HfW2TiO8(010) surface (Imm2), 10.2 Å film by GGA-PBEsol → density of states within about 0.2 eV of the Fermi level 0.292 states/eV per atom
VRu3(10-10) surface (P6_3/mmc), 9.3 Å film by r²SCAN → density of states within about 0.2 eV of the Fermi level 1.107 states/eV per atom